Simulation summary

Bi₃AsSe₃O₄ (space group Amm2, #38)
functional: PBEsol+D3(BJ)
remark: doubtful: it includes the strain energy of another functional's geometry
energy of mixing from Bi4Se3O4 and As4Se3O4 in the Amm2 structure: 1.480 meV/atom

BiAs₃Se₃O₄ (space group Amm2, #38)
functional: r2SCAN+rVV10
remark: doubtful: it includes the strain energy of another functional's geometry
energy of mixing from Bi4Se3O4 and As4Se3O4 in the Amm2 structure: 35.08 meV/atom

Bi2As2Se3O4 (space group Amm2)
functional: PBEsol
remark: doubtful: the cell and its end members may not have kept one structure
energy of mixing from Bi4Se3O4 and As4Se3O4 in the Amm2 structure: 26.12 meV/atom